First-principles data

tetragonal YMn4Fe4Ga4 [I4/mmm, tetragonal] by PBE → D_calc 7.39 g cm⁻³, E_hull (compound itself excluded from the hull) 119 meV atom⁻¹, cohesive energy (E_coh) 3.96 eV atom⁻¹, DOS at EF 0.85 per eV per atom
monoclinic S3O4Cl6 [C2, monoclinic] by r2SCAN+D4 → D_calc 1.79 g cm⁻³